Computed values

crystal	space group	method	optical dielectric constant (real part, 633 nm)	ε2 at 633 nm
Cr2MnRu	Pmmm	DFT (r2SCAN)	6.8	25
orthorhombic Zr-In compound Zr2In3	Fdd2, no. 43	DFT (r2SCAN)	2.5	20
orthorhombic Y-Mg-Ni compound YMg4Ni	Pmma, no. 51	DFT (r2SCAN)	-11	21
tetragonal Pd-Al-Sn compound Pd9Al2Sn	P4/mmm, no. 123	DFT (r2SCAN)	-4.0	32
monoclinic La-Ag-Zn compound La3Ag4Zn2	C2/m, no. 12	DFT (r2SCAN)	-12	10
cubic Zr-Rh-Cu-Sn compound ZrRhCuSn	F-43m, no. 216	DFT (r2SCAN)	8.9	16
Ti3MnRu2	P4/mmm	DFT (r2SCAN)	7.7	31
tetragonal samarium palladium germanide SmPd2Ge2	I4/mmm, no. 139	DFT (r2SCAN)	-3.6	9.1